Simulation summary

Q: What does r2SCAN meta-GGA give for an In atom (bonded to 5 O at 2.03 to 2.17 Å) in In2O3 with an amorphous structure (pristine, quenched model 5) (remark: such values missed their lab check, which had only other elements; a learned potential made the glass)?
A: The quadrupole coupling C_Q of ¹¹⁵In is 149 MHz and the field-gradient asymmetry η is 0.23.

Q: What does r2SCAN+rVV10 give for the band of the bend of CH bonded to two C and Ru (the 2nd highest in wavenumber of 6 such; one mode per cell) at the reacting site after the step Si-H* + RuCp2 → Si-Ru(C5H5)* + CpH on H/Si(100)-(2×1) at 1 ML coverage (one H on each dimerized Si) (A_cell = 1.2 nm²) (remark: not checked against measurements; the product may have lower forms)?
A: The infrared intensity (per cell, field normal to the surface) is 0.0 km/mol.